Simulation summary

At the r²SCAN+D3(BJ) level, a neutral native Nb interstitial in SnHfNb₂S₈ in P3m1, trigonal (pure-element reservoirs, 48-atom supercell) shows a formation energy E_f of -1.32 eV.
At the SevenNet-l3i5+D3(BJ) (machine-learned potential) level, a neutral Al-on-Cu antisite in 2H-CuAlO2 in P63/mmc (32-atom cell, from the pure elements) shows a formation energy E_f of -1.20 eV.
According to PET-MAD-S 1.6 (machine-learned potential), neutral Sn on the S site (site 3 of 3) in a sheet of TaSn₂S₅Se (pure-element reservoirs, 36-atom supercell) has a formation energy E_f of 1.91 eV.
At the MACE-MPA-0 (machine-learned potential) level, neutral Ni on the Al site (site 2 of 4) in NiCu₂Al₄ in R3m, rhombohedral (pure-element reservoirs, 28-atom supercell) shows a formation energy E_f of -0.71 eV.
According to r2SCAN meta-GGA, neutral Si on the Pt site (next to 6 Si and 4 Ti) in TiPtSi₂ in Pm, monoclinic (pure-element reservoirs, 32-atom supercell) (remark: doubtful: it includes the strain energy of another functional's geometry) has a formation energy E_f of 2.36 eV.
According to AM05, neutral Cu in an interstitial position in HfGeZrTiO₈ in C2, monoclinic (pure-element reservoirs, 24-atom supercell) (remark: doubtful: it includes the strain energy of another functional's geometry) has a formation energy E_f of 4.88 eV.
According to DFT-LDA, a neutral As-site vacancy in LiBeAs in P4/nmm, tetragonal (pure-element reservoirs, 48-atom supercell) (remark: doubtful: it includes the strain energy of another functional's geometry) has a formation energy E_f of 3.59 eV.
According to PET-OMAD-S (machine-learned potential), a neutral Mg-site vacancy in MgZnTe₂ in P3m1, trigonal (pure-element reservoirs, 36-atom supercell) has a formation energy E_f of 3.10 eV.